Calculated properties

Compound, Symmetry, Theory, Calculated spin-orbit-corrected G0W0 minimum direct gap [eV], Calculated G₀W₀+SOC gap difference E_g(direct) − E_g(fundamental) [eV]
wolframite-type gallium tantalate, -, G0W0@r2SCAN (with r2SCAN's spin-orbit coupling added), 5.77, 0.18
Cs2SnBr2Cl4, "I4/mmm, #139", G0W0@r2SCAN (with r2SCAN's spin-orbit coupling added), 4.69, 0.00
MgBeSe2, "I-42d, #122", G0W0@r2SCAN (with r2SCAN's spin-orbit coupling added), 4.40, 0.00
tungsten(VI) oxide, "R-3c, #167", G0W0@r2SCAN (with r2SCAN's spin-orbit coupling added), 1.87, 0.03
ordered Cs0.5K0.5I, "R-3m, #166", G0W0@r2SCAN (with r2SCAN's spin-orbit coupling added), 6.12, 0.00
magnesium tetrafluoroborate, "P-3m1, #164", G0W0@r2SCAN, 14.24, 0.12
Si3B3O9N, "R32, #155", G0W0@r2SCAN, 9.29, 0.00
NH4AlGeO4, "Cc, #9", G0W0@r2SCAN (with r2SCAN's spin-orbit coupling added), 7.28, 0.00
Na2TiOS2, "P21/c, #14", G0W0@r2SCAN, 4.53, 0.00
Ca3MgGe2Te2O14, C2/m, G0W0@r2SCAN (with r2SCAN's spin-orbit coupling added), 4.96, 0.30
Na4SnGeBr2Cl6, Pm, G0W0@r2SCAN (with r2SCAN's spin-orbit coupling added), 4.92, 0.29
inverse spinel magnesium orthostannate, "Imma, #74", G0W0@r2SCAN (with r2SCAN's spin-orbit coupling added), 5.49, 0.00
BeInAlS4, I-4, G0W0@r2SCAN (with r2SCAN's spin-orbit coupling added), 4.20, 0.00
B3O2F5, Cc, G0W0@r2SCAN, 13.54, 0.00
Ag2HgSiTeS3, Cm, G0W0@r2SCAN (with r2SCAN's spin-orbit coupling added), 1.40, 0.20
Rb2W3O9(SeO3), "P63, #173", G0W0@r2SCAN (with r2SCAN's spin-orbit coupling added), 4.64, 0.06
ZnB2Se4, "I-42m, #121", G0W0@r2SCAN (with r2SCAN's spin-orbit coupling added), 2.30, 0.00
Zn4Sb2Te3, P2221, G0W0@r2SCAN (with r2SCAN's spin-orbit coupling added), 1.88, 0.18
Sr4Sb2Se, I-42d, G0W0@r2SCAN (with r2SCAN's spin-orbit coupling added), 2.01, 0.00
Ruddlesden-Popper barium orthostannate, "I4/mmm, #139", G0W0@r2SCAN (with r2SCAN's spin-orbit coupling added), 5.15, 0.35
Ba2SrAu2Al2O5, "I212121, #24", G0W0@r2SCAN (with r2SCAN's spin-orbit coupling added), 3.16, 0.10
Bi2TiO5, Cmc21, G0W0@r2SCAN (with r2SCAN's spin-orbit coupling added), 4.13, 0.03
Zn2SiS2, "Imm2, #44", G0W0@r2SCAN (with r2SCAN's spin-orbit coupling added), 2.75, 0.14
Sn4Si2Se3S5, P1, G0W0@r2SCAN (with r2SCAN's spin-orbit coupling added), 2.54, 0.09